Calculated properties

| compound | symmetry | system | method | remark | result |
|---|---|---|---|---|---|
| YAl₃N₄ | Cm, monoclinic | Au_Y, an ordered alloy | DD-RSH-CAM | - | Au–N nearest-neighbour bond length for charge +2 2.02 angstrom; displacement of Au from the lattice site in charge state +2 0.91 angstrom; Au–N nearest-neighbour bond length for charge 0 2.11 angstrom; displacement of Au from the lattice site in charge state 0 0.19 angstrom; Au–N nearest-neighbour bond length for charge -1 2.10 angstrom; displacement of Au from the lattice site in charge state -1 0.41 angstrom |
| Si2CN4 | Aea2 | Au on Si's site | DD-RSH-CAM | this charge state isn't settled | Au–N nearest-neighbour bond length for charge -3 2.04 angstrom; displacement of Au from the lattice site in charge state -3 1.05 angstrom |